At the DFT-PBEsol level, a thin (001)-oriented layer of NbC (approx. thickness 9 Å, In instead of the outermost Nb) shows a density of states within about 0.2 eV of the Fermi energy of 0.324 states/eV per atom.
At the DFT (LDA) level, the (100) surface plane of InGa2Al3Sb6 (C2) (slab thickness = 20.0 Å) (remark: doubtful: it includes the strain energy of another functional's geometry) shows a specific surface energy of 0.7 J/m2.
According to optB88-vdW, LiSbTe2 (P-3m1) has a volume per atom of 30 Å^3/atom.
According to DFT-PBE, Cs4NF (C2/m) has a separation of the closest pair of atoms of 2.854 Å.